| crystal | symmetry | system | method | longest distance from W to its first shell of neighbours [Å] | strain normal to the (001) plane [%] |
|---|---|---|---|---|---|
| CuGaW₂O₈ | P2, no. 3 | +1.5% isotropic strain within the (001) plane | DFT (PBEsol) | 2.051 | -1.208 |